HSE06 on r2SCAN geometries run on amorphous phase of In-Ga-Zn-O with 1:3:2 cation stoichiometry, O atom (bonded to 1 In, 1 Ga and 1 Zn; 2.93 Å from the defect) at an O vacancy holding one H (charge -1; as H on metal; the missing O was bonded to 2 In and 1 Ga; nearest metals In at 1.4 Å, In at 1.8 Å, Ga at 2.3 Å, Zn at 3.4 Å and Zn at 3.4 Å) (remark: such values missed their lab check; a learned potential made the glass; metals trap two of the electrons, and in HSE06 such forms are almost never as stable as charge +1) finished: quadrupole coupling C_Q of ¹⁷O = 6.54 MHz
HSE06 on r2SCAN geometries run on InGaZnO₄ in a low-density amorphous state at 5.53 g/cm³, Zn atom (bonded to 5 O; 3.47 Å from the defect) at interstitial H (charge -1; as H on metal; nearest metals Zn at 1.8 Å, In at 1.9 Å, Zn at 2.5 Å, Ga at 2.8 Å and In at 3.1 Å) (remark: such values missed their lab check; a learned potential made the glass; usually not the lowest form at this charge) finished: quadrupole coupling C_Q of ⁶⁷Zn = -15.3 MHz
r2SCAN+rVV10 on rev-vdW-DF2 geometries run on bare Co(0001), ordered monolayer of the thiol C4H10S (R-SH → RS* + ½ H2, R = butyl) (remark: this kind of calculation missed its lab check) finished: packing density with the lowest energy per molecule (out of 3.81, 4.76 and 5.44) = 5.44 molecules/nm²
HSE06+D3(BJ)//r2SCAN+rVV10 run on cluster of 6 W atoms on the bare (010) surface of α-MoO₃, lowest form found, unreacted with the surface (remark: the same calculation in r2SCAN+rVV10 missed its lab check; an atom lies within the surface; rests on an intact structure that is metastable against reacting with the surface; the program warned about an electronic state) finished: binding energy per atom against free atoms (positive if bound) = 6.58 eV
optB88-vdW on rev-vdW-DF2 geometries run on bare Cu(111), ordered monolayer of the sulfonic acid C4H10O3S (R-SO3H → RSO3* + ½ H2, R = butyl), 4.55 molecules per nm², 1 per cell (remark: not checked against measurements) finished: reaction energy per molecule (from the uncoated surface and the gas, negative if favourable) = -1.52 eV
r2SCAN+rVV10 run on monoclinic ZrO₂ (P21/c) in which strontium takes 6.25% of the metal sites by successively filling neighboring metal planes normal to the polar phase's c axis and is compensated by vacancies at 3.12% of the oxygen positions, stress-free, Zr30Sr2O62 cell finished: effective coordination number of Sr = 4.9, mean bond length of Sr = 2.370 Å, effective coordination number of Zr = 6.7, mean bond length of Zr = 2.142 Å, effective coordination number of O = 3.4, mean bond length of O = 2.147 Å
transition-state theory on r2SCAN+rVV10 run on a single Ru adatom on monolayer 1T-SnS2 (remark: this method missed its lab check on barriers; functionals disagree on its spin) finished: rate per path of hopping in the easiest direction (25 °C) = 2.9e-26 s⁻¹, rate per path of hopping in the easiest direction (100 °C) = 1.5e-18 s⁻¹, rate per path of hopping in the easiest direction (250 °C) = 1e-09 s⁻¹, rate per path of hopping in the easiest direction (400 °C) = 7.8e-05 s⁻¹
r2SCAN+rVV10 run on Mo–S divacancy in freestanding monolayer 2H-MoS₂ (remark: not checked against measurements) finished: binding energy (positive if they attract) (between neutral defects) = 2.21 eV
HSE06-D3(BJ)//r2SCAN+rVV10 run on a-Al₂O₃ with an OH site density of 7.2 sites/nm², reaction O-H* + RuCpEt(CO)2 → O-RuEt(CO)2* + CpH (RuCpEt(CO)2 = dicarbonyl(cyclopentadienyl)(ethyl)ruthenium), 1.11 nm² cell (remark: r2SCAN+rVV10 missed its lab check on barriers; a higher saddle may lie on the way; includes a surface proton's move; one patch of a glass that a learned potential made; the slab has a lower form) finished: activation barrier (from the adsorbed state) = 1.42 eV
HISS + one-dimensional multiphonon theory with HSE06 coupling run on monoclinic hafnium dioxide, (Hᵢ + C_O) complex, on the O site with 3 Hf neighbours at a mean 2.08 Å, net spin 1 μB at charge +2 and 0 μB at charge +1 (remark: it has rearranged away from the named sites; one charge is never the lowest (negative U); other routes probably dominate; such values missed their lab check badly, and real capture can be far faster) finished: direct multiphonon capture cross-section at 300 K (electron capture at charge +2) = 1e-24 cm²
ωB97M(2)//PBE0-D3(BJ) run on gas-phase reaction TaO(OH)3 → TaO(OH)2 + OH (remark: not checked against measurements) finished: bond dissociation enthalpy at 298 K = 528.9 kJ/mol
HSE06 ΔSCF on r2SCAN geometries run on amorphous In-Ga-Zn oxide (In:Ga:Zn = 1:1:2), O atom (neighbours Ga at 1.87 Å (which has 4 O), Zn at 2.12 Å (4 O), Zn at 2.12 Å (4 O), In at 2.39 Å (6 O); 3.96 Å from the defect) at an O vacancy holding one H (charge +1; as H on metal; the missing O was bonded to 2 In and 2 Zn; nearest metals In at 1.9 Å, Zn at 2.5 Å, In at 2.6 Å, Zn at 3.0 Å and Zn at 3.4 Å) (remark: not checked against measurements; a learned potential made the glass; without the cell's charged background, about 0.2 eV higher per unit of positive charge) finished: core-level O 1s binding-energy shift (relative to its element's mean in the defect-free film) = 0.06 eV